{"formula": "GaAl2N3", "sg": "I-4m2", "case": "-4.5% uniaxial strain along [001], other dimensions held", "xc": "PET-OMat-S+D3(BJ) (machine-learned potential)", "energy relative to the unstrained cell [meV/atom]": 19.61, "uniaxial stress, positive in tension [GPa]": -12.90}
{"formula": "B3 AlAs", "case": "uniaxial strain ε = +1.5% along [110]", "xc": "CHGNet 0.3.0 (machine-learned potential)", "energy relative to the unstrained cell [meV/atom]": 0.427, "uniaxial stress, positive in tension [GPa]": 0.507}
{"formula": "brookite TiO2", "case": "uniaxial strain ε = +1.6% along [001]", "xc": "r2SCAN meta-GGA", "energy relative to the unstrained cell [meV/atom]": 1.809, "uniaxial stress, positive in tension [GPa]": 3.436}
{"formula": "tetragonal TiRh2Al3", "sg": "P4/mmm, no. 123", "case": "(001) plane strained biaxially by +0.75%", "xc": "PET-OMat-S (machine-learned potential)", "energy relative to the unstrained cell [meV/atom]": 1.133, "mean in-plane stress, positive in tension [GPa]": 1.655}